Q: What does r2SCAN on HSE06 geometries give for Va_Ga in gallium(III) nitride (charge 0, spin 3/2, about C3v symmetry, nucleus: Ga with 4 N at 1.92 to 1.96 Å, 1.92 Å from the atom with the most spin, mean of 6 alike)?
A: The ⁶⁹Ga quadrupole coupling constant is 8.29 MHz and the integrated spin magnetization in the atom's Voronoi volume is -0.005 electrons.

Task: estimate the HSE06 (relaxed in HSE06) result for F_O in low-density a-InGaZnO4 (5.24 g/cm³) (O site originally coordinated by Ga (1.83 Å), Zn (1.98 Å) and In (2.05 Å), EF at the CBM, referenced to ½F2 and ½O2) (remark: a learned potential made the glass; not checked against measurements; one site in one model; includes a lasting rearrangement of the glass).
Answer: E_form, charge state -1 -0.37 eV

Task: estimate the r2SCAN meta-GGA result for Fe_Ga in beta-gallium(III) oxide (Ga site with 6 O ligands, mean bond length 2.00 Å, net spin moment 4 μB when the charge is +1 and 5 μB when it is 0) (remark: the spin is unsure; from an extrapolated curve; such values missed their lab check).
Answer: reorganisation energy λ for q = +1, starting at the q = 0 equilibrium geometry 0.84 eV and Huang–Rhys factor on the q = +1 potential energy surface, starting from the q = 0 structure 18

Task: estimate the rev-vdW-DF2 result for the HCl adsorbate on Ir(111).
Answer: d(Cl_ads–Ir_surf), shortest 2.64 Å and r(Cl–H) within the adsorbate 1.31 Å

Task: estimate the RPBE on rescaled r2SCAN geometries result for C trapped at a vacancy in Mo (space group Im-3m) (C next to 5 Mo) (remark: not checked against measurements).
Answer: interstitial C–vacancy binding energy without zero-point correction (positive = attractive) 1.49 eV and zero-point-corrected vacancy binding energy E_bind of interstitial C (ZPE from r2SCAN, positive when binding is favorable) 1.51 eV

Q: What does rev-vdW-DF2 give for N(CH3)2 adsorbed on Si-terminated ZrSi2(021) (axes c < a < b)?
A: The total net Bader charge summed over the adsorbate atoms is -0.77 e, the adsorption-induced work function shift Δφ for a surface area of 0.92 nm² per adsorbate is -0.69 eV and the upper end of the adsorbate's harmonic vibrational spectrum is 2999 1/cm.

Q: What does HSE06 hybrid DFT give for Va_In in indium(III) phosphide (charge -1, spin 1, about C2v symmetry, nucleus: In with 4 P at 2.51 to 2.59 Å, 4.91 Å from the atom with the most spin, mean of 2 alike) (remark: a lower, rearranged state exists; the ground state is unsure; the isotropic part lacks core polarization)?
A: The A_iso(¹¹⁵In) is -11.6 MHz and the ¹¹⁵In dipolar hyperfine coupling T (A∥ = A_iso + 2T) is -0.23 MHz.

Q: What does HSE06 ΔSCF give for a Hf atom (bonded to 5 O at 1.91 to 2.38 Å; 1.3 Å into the amorphous HfO2 from the interface) in a stack of simulation model 2 of a non-crystalline HfO2 layer over non-crystalline SiO2 (remark: atoms' shifts narrowly missed their lab check; one small model of the interface; the frozen core made Hf's shifts 21% too large in test molecules)?
A: The Hf 4f chemical shift from the average binding energy in the bulk-like region of the amorphous HfO2 is 0.18 eV.

Task: estimate the r2SCAN+SOC + Boltzmann transport with a constant mean free path result for ScOsGe (space group P-62m, No. 189) (crystal structure from r2SCAN) (remark: the same calculation in r2SCAN missed its lab check; a component's sign depends on the scattering that is assumed; may not be converged; so anisotropic that a polycrystal's value can lie far from the mean; numerically unsure, as it hardly conducts in one direction).
Answer: weak-field ordinary Hall coefficient at 295 K with the magnetic field along the a axis -9.18 ×10⁻¹⁰ m³/C, low-field ordinary RH (295 K, H ∥ c) 23.9 ×10⁻¹⁰ m³/C and orientationally averaged weak-field ordinary Hall coefficient at 295 K 1.83 ×10⁻¹⁰ m³/C

Q: What does ωB97X-D3(BJ) give for gaseous Ti(iPr)Cl3⁻ (doublet, anion of: trichloro(isopropyl)titanium)?
A: The zero-point energy EZP is 2.595 eV.

Task: estimate the HSE06 hybrid DFT result for C_i in zinc-blende boron phosphide (space group F-43m, No. 216) (remark: a lower state may be missing; this method missed its lab check).
Answer: max. stable charge state q 1 e and q_min (lowest stable charge state) -1 e

Task: estimate the r2SCAN+rVV10 on r2SCAN geometries result for an excess Cu atom in non-crystalline GeS2 (q = -1 e, Fermi level in mid-gap, arithmetic mean over the global-minimum sites of the cells) (remark: not checked against measurements; a learned potential made the glass; the guest binds to a flaw of the glass in some cells).
Answer: incorporation energy with respect to bulk Cu -0.36 eV and solution energy referenced to the isolated Cu atom -4.49 eV

Q: What does ωB97M-V//ωB97X-D3(BJ) give for the gas-phase dissociation CHI2 → CI2 + H (remark: not checked against measurements)?
A: The BDE(0 K) is 3.93 eV.

Q: What does ωB97X-D3(BJ) give for gaseous AlCl2(NMe3)⁺ (singlet, cation of: dichloro(trimethylamine)aluminium)?
A: The Hirshfeld charge q(Al) is 0.63 e, the Hirshfeld charge on each Cl atom is -0.10 e and the Hirshfeld charge on the trimethylamine ligand is 0.57 e.

Task: estimate the r2SCAN ΔSCF on r2SCAN+rVV10 geometries result for a C atom (bonded to H, 2 C and Ru; one of 7 alike) of intact adsorbed Ru(EtCp)2 on bare m-HfO2(-111) surface (coverage 0.76 × 10¹⁴ cm⁻²) (remark: not checked against measurements).
Answer: core-level C 1s binding-energy shift (relative to C bonded to H, 2 C and Ru in gaseous Ru(EtCp)2, 1.43, 1.43 and 2.18 Å from its heavy neighbours) 0.14 eV, initial-state part of the C 1s shift (relative to C bonded to H, 2 C and Ru in gaseous Ru(EtCp)2, 1.43, 1.43 and 2.18 Å from its heavy neighbours) 0.98 eV and final-state (screening) part of the C 1s shift (relative to C bonded to H, 2 C and Ru in gaseous Ru(EtCp)2, 1.43, 1.43 and 2.18 Å from its heavy neighbours) -0.84 eV

Task: estimate the harmonic transition-state theory on optB88-vdW//rev-vdW-DF2 result for the reaction Al(N(CH3)2)(dmap)* → Al(dmap)* + N(CH3)2* on Al-terminated θ-CuAl2(001) (dmap: 1-dimethylamino-2-propoxide) (remark: the same calculation in rev-vdW-DF2 missed its lab check on barriers; the saddle has no imaginary mode on a rigid slab).
Answer: lg(k_fwd/s⁻¹) at 200 °C 6.5, lg(k_fwd/s⁻¹) at 300 °C 7.7, lg(k_fwd/s⁻¹) at 400 °C 8.6 and log10 of the reverse reaction rate per site in s⁻¹ at unit coverages and 300 °C 8.9